Computed values

r²SCAN+rVV10 predicts that the reaction Hf(NMe2)4 → C8H23HfN4* + H* (by C-H scission; Hf(NMe2)4 = tetrakis(dimethylamido)hafnium) at a full inhibitor layer of imidazole (bound by imidazole → C3H3N2* + ½ H2; 6.1 per nm²), less one molecule per cell, on bare W(110) (1.48 nm² cell) (remark: the inhibitors move aside, over an unknown barrier) has a dTS(C–H), reacting atoms of 1.61 angstrom, a dTS(H–W), reacting atoms of 2.07 angstrom and a dTS(C–W), reacting atoms of 2.58 angstrom.
r²SCAN+rVV10 predicts that the reaction Ru(EtCp)2 → C14H17Ru* + H* (by C-H scission, on the surface's metal atoms; Ru(EtCp)2 = bis(ethylcyclopentadienyl)ruthenium) at a full inhibitor layer of (dimethylamino)trimethylsilane (bound by SiMe3(NMe2) → SiC3H9* + C2H6N*; 1.1 per nm²) on Ru(0001), with a quarter layer of O in hcp hollows (2×2) (1.76 nm² cell) (remark: the inhibitors move aside, over an unknown barrier) has a dTS(C–H), reacting atoms of 1.40 angstrom, a dTS(H–Ru), reacting atoms of 1.71 angstrom and a dTS(C–Ru), reacting atoms of 2.13 angstrom.
r²SCAN+rVV10 predicts that the reaction Ru(EtCp)2 → C14H17Ru* + H* (by C-H scission; Ru(EtCp)2 = bis(ethylcyclopentadienyl)ruthenium) at a full inhibitor layer of 1,2,4-triazole (bound by triazole → C2H2N3* + ½ H2; 5.4 per nm²), less one molecule per cell, on clean copper (111) surface (1.48 nm² cell) (remark: an unconfirmed saddle; the inhibitors move aside, over an unknown barrier) has a dTS(C–H), reacting atoms of 1.64 angstrom, a dTS(H–Cu), reacting atoms of 1.65 angstrom and a dTS(C–Cu), reacting atoms of 1.96 angstrom.